{"formula": "amorphous phase of In-Ga-Zn-O with 2:1:3 cation stoichiometry", "case": "In atom (bonded to 6 O; 3.78 Å from the defect) at an O vacancy holding one H (charge -1; as H on metal; the missing O was bonded to 2 In and 1 Ga; nearest metals Ga at 2.0 Å, In at 2.4 Å, In at 2.4 Å, Zn at 3.1 Å and Ga at 3.1 Å)", "xc": "LAK on r2SCAN geometries", "remark": "such values missed their lab check, which had only other elements; a learned potential made the glass; it may ionize in a larger cell; metals trap two of the electrons, and in HSE06 such forms are almost never as stable as charge +1; includes a lasting rearrangement of the glass", "quadrupole coupling C_Q of ¹¹⁵In [MHz]": 171}
{"formula": "indium gallium oxide (amorphous, 1 In per 1 Ga)", "case": "In atom (with a share of the trapped electrons; neighbours O at 2.10, 2.18, 2.29, 2.35 and 2.39 Å; nearest metal In at 2.79 Å; 2.73 Å from the defect) at interstitial H (charge -1; as a hydroxyl; nearest metals Ga at 2.3 Å, Ga at 2.6 Å, In at 2.6 Å, Ga at 2.7 Å and In at 2.7 Å)", "xc": "LAK on r2SCAN geometries", "remark": "such values missed their lab check, which had only other elements; a learned potential made the glass; metals trap two of the electrons, and in HSE06 such forms are almost never as stable as charge +1; includes a lasting rearrangement of the glass", "quadrupole coupling C_Q of ¹¹⁵In [MHz]": -353, "field-gradient asymmetry η": 0.41}
{"formula": "amorphous phase of In-Ga-Zn-O with 2:3:1 cation stoichiometry", "case": "In atom (bonded to 5 O and 1 H; to 6 O without the defect; 2.17 Å from the defect) at interstitial H (charge -1; as H on metal; nearest metals Zn at 1.7 Å, Ga at 2.0 Å, In at 2.2 Å, In at 2.3 Å and Zn at 2.9 Å)", "xc": "r2SCAN meta-GGA", "remark": "such values missed their lab check, which had only other elements; a learned potential made the glass; usually not the lowest form at this charge", "quadrupole coupling C_Q of ¹¹⁵In [MHz]": -276, "field-gradient asymmetry η": 0.75}
{"formula": "indium gallium oxide (amorphous, 2 In per 1 Ga)", "case": "In atom (bonded to 7 O; 2.36 Å from the defect) at interstitial H (charge -1; as a hydroxyl; nearest metals In at 2.1 Å, In at 2.4 Å, In at 2.4 Å, In at 2.7 Å and In at 2.8 Å)", "xc": "HSE06 on r2SCAN geometries", "remark": "such values missed their lab check, which had only other elements; a learned potential made the glass; the structure isn't a minimum in HSE06; it may ionize in a larger cell; metals trap two of the electrons, and in HSE06 such forms are almost never as stable as charge +1; the sign means little, as η is near 1", "quadrupole coupling C_Q of ¹¹⁵In [MHz]": -159}
{"formula": "indium zinc oxide (amorphous, 2 In per 1 Zn)", "case": "In atom (bonded to 6 O at 2.17 to 2.29 Å), defect-free quenched configuration #3", "xc": "r2SCAN meta-GGA", "remark": "such values missed their lab check, which had only other elements; a learned potential made the glass", "quadrupole coupling C_Q of ¹¹⁵In [MHz]": 136, "field-gradient asymmetry η": 0.53}
{"formula": "amorphous InGaZnO4 with a low mass density of 5.53 g cm⁻³", "case": "In atom (bonded to 4 O; to 6 O without the defect; 2.31 Å from the defect) at an O vacancy with one H 3.2 Å away (charge -1; as H on metal; the missing O was bonded to 3 In and 1 Ga; the metals nearest to the vacant site are Zn at 1.4 Å, In at 1.8 Å, In at 2.3 Å, Ga at 3.0 Å and Ga at 3.5 Å)", "xc": "HSE06 on r2SCAN geometries", "remark": "such values missed their lab check, which had only other elements; a learned potential made the glass; metals trap two of the electrons, and in HSE06 such forms are almost never as stable as charge +1; includes a lasting rearrangement of the glass", "quadrupole coupling C_Q of ¹¹⁵In [MHz]": -187}
{"formula": "amorphous In-Zn oxide (In:Zn = 1:1)", "case": "In atom (bonded to 6 O; 3.31 Å from the defect) at interstitial H (charge -1; as a hydroxyl; nearest metals Zn at 2.3 Å, Zn at 2.5 Å, In at 2.8 Å, Zn at 3.3 Å and In at 3.3 Å)", "xc": "LAK on r2SCAN geometries", "remark": "such values missed their lab check, which had only other elements; a learned potential made the glass; it may ionize in a larger cell; metals trap two of the electrons, and in HSE06 such forms are almost never as stable as charge +1", "quadrupole coupling C_Q of ¹¹⁵In [MHz]": -83}
{"formula": "amorphous phase of In-Ga-Zn-O with 3:1:2 cation stoichiometry", "case": "In atom (bonded to 5 O and 1 H; to 6 O without the defect; 2.16 Å from the defect) at an O vacancy with one H 2.0 Å away (charge -1; as H on metal; the missing O was bonded to 3 In; the metals nearest to the vacant site are In at 1.7 Å, In at 1.7 Å, In at 2.2 Å, Ga at 3.6 Å and Ga at 3.6 Å)", "xc": "HSE06 on r2SCAN geometries", "remark": "such values missed their lab check, which had only other elements; a learned potential made the glass; metals trap two of the electrons, and in HSE06 such forms are almost never as stable as charge +1", "quadrupole coupling C_Q of ¹¹⁵In [MHz]": -131}
{"formula": "indium zinc oxide (amorphous, 5 In per 1 Zn)", "case": "In atom (bonded to 6 O; 3.79 Å from the defect) at an O vacancy holding two H (charge 0; as two H on metals; the missing O was bonded to 2 In and 1 Zn; nearest metals Zn at 1.9 Å, In at 2.2 Å, In at 2.4 Å, Zn at 3.2 Å and In at 3.4 Å)", "xc": "LAK on r2SCAN geometries", "remark": "such values missed their lab check, which had only other elements; a learned potential made the glass; the structure isn't a minimum in HSE06", "quadrupole coupling C_Q of ¹¹⁵In [MHz]": 209}
{"formula": "amorphous phase of In-Ga-Zn-O with 10:1:1 cation stoichiometry", "case": "In atom (bonded to 5 O at 2.03 to 2.27 Å), defect-free quenched configuration #7", "xc": "HSE06 on r2SCAN geometries", "remark": "such values missed their lab check, which had only other elements; a learned potential made the glass", "quadrupole coupling C_Q of ¹¹⁵In [MHz]": 127}
{"formula": "indium gallium oxide (amorphous, 1 In per 5 Ga)", "case": "In atom (bonded to 6 O; to 5 O without the defect; 3.71 Å from the defect) at an O vacancy (charge 0; the missing O was bonded to 3 Ga; nearest metals Ga at 1.5 Å, Ga at 1.5 Å, Ga at 3.4 Å, Ga at 3.7 Å and Ga at 3.7 Å)", "xc": "LAK on r2SCAN geometries", "remark": "such values missed their lab check, which had only other elements; a learned potential made the glass; includes a lasting rearrangement of the glass", "quadrupole coupling C_Q of ¹¹⁵In [MHz]": 185}
{"formula": "amorphous In-Ga-Zn oxide (In:Ga:Zn = 1:3:6)", "case": "In atom (bonded to 5 O; 3.32 Å from the defect) at an O vacancy holding one H (charge +1; as H on metal; the missing O was bonded to 3 In and 1 Zn; nearest metals In at 2.2 Å, In at 2.5 Å, Zn at 2.5 Å, In at 2.5 Å and In at 3.0 Å)", "xc": "r2SCAN meta-GGA", "remark": "such values missed their lab check, which had only other elements; a learned potential made the glass", "quadrupole coupling C_Q of ¹¹⁵In [MHz]": -141, "field-gradient asymmetry η": 0.13}
{"formula": "amorphous In-Ga-Zn oxide (In:Ga:Zn = 3:2:1)", "case": "In atom (bonded to 6 O at 2.11 to 2.29 Å), defect-free, quenched sample 3", "xc": "r2SCAN meta-GGA", "remark": "such values missed their lab check, which had only other elements; a learned potential made the glass; the sign means little, as η is near 1", "quadrupole coupling C_Q of ¹¹⁵In [MHz]": 137, "field-gradient asymmetry η": 0.99}
{"formula": "amorphous phase of In-Ga-Zn-O with 4:1:1 cation stoichiometry", "case": "In atom (bonded to 6 O; 2.68 Å from the defect) at interstitial H (charge +1; as a hydroxyl; nearest metals In at 2.5 Å, In at 2.6 Å, In at 2.6 Å, In at 2.7 Å and Ga at 2.8 Å)", "xc": "r2SCAN meta-GGA", "remark": "such values missed their lab check, which had only other elements; a learned potential made the glass", "quadrupole coupling C_Q of ¹¹⁵In [MHz]": -106, "field-gradient asymmetry η": 0.81}
{"formula": "amorphous In-Ga-Zn oxide (In:Ga:Zn = 2:1:2)", "case": "In atom (bonded to 4 O at 2.04 to 2.10 Å), defect-free, quenched sample 5", "xc": "r2SCAN meta-GGA", "remark": "such values missed their lab check, which had only other elements; a learned potential made the glass; the sign means little, as η is near 1", "quadrupole coupling C_Q of ¹¹⁵In [MHz]": -157, "field-gradient asymmetry η": 0.90}
{"formula": "indium gallium oxide (amorphous, 3 In per 1 Ga)", "case": "In atom (bonded to 4 O; to 5 O without the defect; 2.33 Å from the defect) at an O vacancy (charge +2; the missing O was bonded to 3 In and 1 Ga; nearest metals Ga at 2.0 Å, In at 2.3 Å, In at 2.7 Å, In at 2.8 Å and In at 3.1 Å)", "xc": "HSE06 on r2SCAN geometries", "remark": "such values missed their lab check, which had only other elements; a learned potential made the glass", "quadrupole coupling C_Q of ¹¹⁵In [MHz]": 254}